Computed values

Crystal & Symmetry & Method & Result \\
\hline
Sc2TiN3 & Immm & DFT (r2SCAN) & magnetic moment per atom 0.0 Bohr magnetons per atom \\
strontium aluminum niobate & Fm-3m & hybrid DFT (HSE06) & calculated smallest direct band-gap energy E_g,dir 4.52 eV \\
NaLuTi2O6 & Pmn21 & DFT (r2SCAN) & calculated smallest direct band-gap energy E_g,dir 3.00 eV \\
Li4WO5 & Cc & r²SCAN+U & average volume per atom 9 Å3/atom \\
Ca3Cu2(CN2)N2 & P-4m2 & hybrid DFT (HSE06) & calculated energy band gap 1.1 eV \\
ThZnAsN & R-3m & hybrid DFT (HSE06) & calculated energy band gap 1.4 eV \\
MgS2 & Pnma & DFT (r2SCAN) & volumetric mass density 2.47 g/cm^3; E_coh 3.57 eV/atom \\
K2PdSe2 & Immm & DFT (r2SCAN) & volumetric mass density 4.20 g/cm^3; energy relative to competing phases -54 meV/atom; E_coh 3.23 eV/atom \\